{"compound": "Hf2Mn3Fe", "space_group": "R-3m", "method": "r²SCAN", "net magnetic moment μ [μB/atom]": 0.85}
{"compound": "trigonal CoCu", "space_group": "P-3m1", "system": "P = 10 GPa", "method": "r2SCAN+rVV10", "net magnetic moment μ [μB/atom]": 0.88}
{"compound": "Pb6SSeTe4", "space_group": "Cm", "method": "r2SCAN+rVV10", "ΔHf [eV per atom]": -0.55}
{"compound": "monoclinic ScHf2NbC4", "space_group": "P2/m", "method": "AM05", "density of states within about 0.2 eV of the Fermi energy [states/eV per atom]": 0.165}